Calculated properties

With DFT-r2SCAN, we obtain for IrCa$_{3}$O$_{6}$ (R$\bar{3}$, no. 148) (at T = 300 K) a κ$_{lat}$ of 7.5 W m⁻¹ K⁻¹, a κ$_{L}$ (isotopically pure) of 7.5 W m⁻¹ K⁻¹, a lattice thermal conductivity at a crystallite size of 100 nm of 4.3 W m⁻¹ K⁻¹, a lattice thermal diffusivity of 3.2 mm²/s, a volumetric heat capacity at constant volume of 2.36 MJ/(m³ K) and a heat-capacity-weighted mean anharmonic linewidth relative to frequency (%) of 1.5. Calculations on phase A (Mg$_{7}$Si$_{2}$O$_{14}$H$_{6}$) with DFT-r2SCAN yield a vibrational free energy at 50 K of 131 meV/atom, a vibrational free energy at 100 K of 130 meV/atom, a vibrational free energy at 200 K of 126 meV/atom, a vibrational free energy at 298 K of 116 meV/atom, a vibrational free energy at 600 K of 57 meV/atom and a vibrational free energy at 1000 K of -70 meV/atom.